According to DFT (r2SCAN), Si: the Si(001) surface with 1 C, 1 O and 1 H added, structure 824f96 has a total energy change from the initial state of -1.75 eV.

At the PBEsol level, HfO2: polar orthorhombic HfO2 with 3 Si and 1 H added, and 3 Hf removed, in charge state −1, structure 6adc8f shows a total energy change from the initial state of -1.81 eV.